First-principles data

CsTlAg2Br4 in I222 | r²SCAN+rVV10 | effective hole mass parallel to b 0.52 mₑ | a-axis hole mass mh,a 0.61 mₑ | c-axis hole mass mh,c 2.0 mₑ
SbS24I3 in R3m | r²SCAN+rVV10 | c-axis hole mass mh,c 0.99 mₑ
BaLaZnNbO₆ in #1 | DFT-r2SCAN | effective mass of holes at 16° to the bc-plane normal 0.64 mₑ | effective hole mass 16° away from the [011̄] direction 0.99 mₑ | effective hole mass 3° away from the [011] direction 11 mₑ
LaNd₃O₆ in #148 | DFT-r2SCAN | effective hole mass parallel to the ab plane 5.5 mₑ | c-axis hole mass mh,c 7.0 mₑ
Tl₂Cu₂SnS₄ in #72 | DFT-r2SCAN | a-axis hole mass mh,a 0.47 mₑ | c-axis hole mass mh,c 0.80 mₑ | effective hole mass parallel to b 3.0 mₑ
LiTl₂CoF₆ in #71 | r²SCAN+U | a-axis hole mass mh,a 1.4 mₑ | effective hole mass parallel to b 1.8 mₑ | c-axis hole mass mh,c 6.8 mₑ
yttrium chromite in #15 | r²SCAN+U | effective hole mass 11° away from the [101̄] direction 3.1 mₑ | effective hole mass parallel to b 5.6 mₑ | effective hole mass 12° away from the [101] direction 5.7 mₑ
MoBr₂Cl₂ in #12 | r²SCAN+U+rVV10 | hole effective mass at 8° from the normal to the ab plane 3.2 mₑ | effective hole mass parallel to b 6.1 mₑ
BaAcPuO6 in P-31c | DFT-r2SCAN | effective hole mass parallel to the ab plane 3.8 mₑ | c-axis hole mass mh,c 2.1 mₑ
magnesium hexafluoroarsenate in #2 | r²SCAN+rVV10 | effective mass of holes at 19° to the b-axis 17 mₑ | effective mass of holes at 18° to the bc-plane normal 32 mₑ | hole effective mass at 13° from the normal to the ab plane 45 mₑ
WSb₂O₆ in #41 | DFT-r2SCAN | c-axis hole mass mh,c 0.90 mₑ | a-axis hole mass mh,a 3.0 mₑ | effective hole mass parallel to b 6.8 mₑ
LiBaLaS₃ in #62 | DFT-r2SCAN | a-axis hole mass mh,a 1.1 mₑ | c-axis hole mass mh,c 1.4 mₑ | effective hole mass parallel to b 1.8 mₑ
Sm₇VO₄Se₈ in #55 | DFT-r2SCAN | c-axis hole mass mh,c 8.1 mₑ | effective hole mass parallel to b 39 mₑ | a-axis hole mass mh,a 46 mₑ
SrBiSe₂F in #129 | r²SCAN+rVV10 | effective hole mass parallel to the ab plane 0.17 mₑ | c-axis hole mass mh,c 37 mₑ
Ba₅Y₈Co₄O₂₁ in #87 | r²SCAN+U | effective hole mass parallel to the ab plane 15 mₑ | c-axis hole mass mh,c 1.6 mₑ
Cu₃NbSe₃S in #160 | DFT-r2SCAN | effective hole mass parallel to the ab plane 0.85 mₑ | c-axis hole mass mh,c 0.96 mₑ